According to r2SCAN, the (001) Ti$_{2}$VN$_{3}$ surface (I4/mmm, no. 139) (6.3 Å thin film) has a density of states within about 0.2 eV of the Fermi energy of 0.490 states/eV per atom.
According to PBEsol, the (100) surface of AlBP2 (C2/m) (17.7 Å film) has a density of states within about 0.2 eV of the Fermi energy of 0.160 states/eV per atom.
At the PBE level, InGaNAs (P3m1, no. 156) shows a density of states within about 0.2 eV of the Fermi energy of 0.293 states/eV per atom and an average electron speed at the Fermi level of 3.357 10⁵ m/s.
At the rev-vdW-DF2 level, the (100) SnPbGe$_{2}$ surface (Pmn2$_{1}$, no. 31) (6.6 Å thin film) shows a density of states within about 0.2 eV of the Fermi energy of 0.391 states/eV per atom.
At the r2SCAN+D3(BJ)-ATM level, a 2D form of TaSnS$_{4}$ (P2/m, no. 10) (2 ML) shows a density of states within about 0.2 eV of the Fermi energy of 0.385 states/eV per atom.
At the LDA level, a 2D form of ZrSnSe$_{4}$ (C2/m, no. 12) (1 ML) shows a density of states within about 0.2 eV of the Fermi energy of 0.218 states/eV per atom.
At the LDA level, TaNbCP (P-6m2) shows a density of states within about 0.2 eV of the Fermi energy of 0.521 states/eV per atom and an average electron speed at the Fermi level of 4.776 10⁵ m/s.
According to WC, a (101)-oriented film of PdPt (roughly 11 Å in thickness, a {111} face of the cubic parent, outermost palladium substituted with nickel) has a density of states within about 0.2 eV of the Fermi energy of 1.961 states/eV per atom, a spin polarization near E$_{F}$ of -36.09 % and a largest local spin magnetic moment μ$_{spin}$ of 0.919 Bohr magnetons.
According to PBEsol, the (010) ZrTi$_{2}$N$_{3}$ surface (Immm, no. 71) (8.7 Å thin film) has a density of states within about 0.2 eV of the Fermi energy of 0.467 states/eV per atom.
At the PW91 level, the (11$\bar{2}$0) surface plane of TaS (tantalum monosulfide) (P$\bar{6}$m2, no. 187) (9.8 Å thin film) shows a density of states within about 0.2 eV of the Fermi energy of 0.652 states/eV per atom.
According to PBE, fluorite-type cobalt disilicide (Fm$\bar{3}$m, no. 225) has a density of states within about 0.2 eV of the Fermi energy of 0.332 states/eV per atom and an average electron speed at the Fermi level of 7.664 10⁵ m/s.
At the PBE level, the (111) surface plane of Co (cobalt) (Fm$\bar{3}$m, no. 225) (4.1 Å thin film) shows a density of states within about 0.2 eV of the Fermi energy of 0.810 states/eV per atom, a spin polarization near E$_{F}$ of -60.98 % and a largest local spin magnetic moment μ$_{spin}$ of 1.695 Bohr magnetons.